Simulation summary

PdPtSTe3 [P3m1] by HSE06+D3(BJ) => heat of formation -0.43 eV per atom
CaCrMnP2 [I-4m2], +1.5% biaxial strain in the (100) plane by r2SCAN meta-GGA => electronic DOS in a window of about ±0.2 eV centered on the Fermi energy 0.501 states/eV per atom, DOS spin polarization near E_F -26.67 %, largest local magnetic moment (spin contribution) 2.677 μB
Ca6Ni3Pd2Rh [Immm] by BLYP => electronic DOS in a window of about ±0.4 eV centered on the Fermi energy 0.538 states/eV per atom
GeSiSn2 [I2_12_12_1] by LAK (remark: doubtful: it includes the strain energy of another functional's geometry) => heat of formation 0.14 eV per atom
Mg2Si2PSb3 [C2] by MACE-MPA-0 (machine-learned potential) => Voigt–Reuss–Hill shear modulus 16.60 GPa, VRH Young's modulus 44.93 GPa, Hill-averaged Poisson ratio 0.353, longitudinal sound speed in the polycrystalline material 4.422 km s⁻¹, aggregate shear-wave velocity V_S 2.106 km s⁻¹, θ_D from the mean sound velocity 232.8 K
K2O8SSe [P1] by PBE0 (remark: doubtful: it relaxed to a cell whose proportions differ from the given one's by over 8%) => volume per atom 17.4 Å³ per atom
Cu8Ru [I4/mmm], 12 GPa by HISS => volume per atom 11.3 Å³ per atom
GeMg2O4 [P-3m1] by r2SCAN meta-GGA => ρ 4.020 g/cm^3, mean nearest-neighbour distance 1.849 Å, a-axis lattice constant 5.981 Å, length of lattice vector c 4.940 Å, average bond length from Ge to its 4 closest atoms 1.771 Å; vs expt.: GeMg2O4 (olivine, Pnma): density 4.04 g/cm³
MnV2 [I4/mmm] by r2SCAN meta-GGA => ρ 7.155 g/cm^3, mean nearest-neighbour distance 2.474 Å, a-axis lattice constant 2.875 Å, length of lattice vector c 8.809 Å, mean bond length between the V site and its 14 nearest neighbours 2.680 Å
AsNi5Si [P4/mmm], uniaxially strained by -1% along [001] by DFT (PBEsol) => lowest ω_opt(Γ) (< 0 if imaginary) 149.5 cm^-1
Ba3O4S5Sc2Zr [P1] by MS-PBEl (remark: doubtful: it includes the strain energy of another functional's geometry) => heat of formation -2.43 eV per atom
PtAu2Hg [Cmm2] by r2SCAN meta-GGA => volume per atom 17.7 Å³ per atom
Ba4CuO6Zn [C2/m] by r2SCAN meta-GGA => volume per atom 17.4 Å³ per atom
AlCHf2 [R3m] by RPA@r²SCAN => heat of formation -0.71 eV per atom
BiSbV2O8 [P2] by PBEsol+U => average electron effective mass 1.30 m0
AsBe2Na2Sb [P-6m2], periodic 1/1 multilayer by MS0 => heat of formation -0.33 eV per atom